DFT results

According to DFT-HSE06, substitutional phosphorus on the sulfur site (next to 1 Ti and 2 Zr) in a sheet of Zr$_3$TiS$_8$ (1 out of 24) (remark: doubtful: the k-mesh, or the interpolation on it, may be too coarse) has a work function of 6.62 eV.
At the DFT-r2SCAN level, the (001) surface of ReSeTe (space group F-43m) (15.3 Å film) shows a work function of 4.68 eV.
At the DFT (LDA) level, a (100)-oriented surface of tetragonal Sr$_2$Sc$_2$Bi$_2$S (space group No. 139) (7.3 Å thick film) shows a work function of 2.63 eV.
According to DFT-r2SCAN, a (100)-oriented surface of tetragonal YRh$_2$Zn$_2$ (space group No. 127) (14.4 Å thick film) has a work function of 4.36 eV.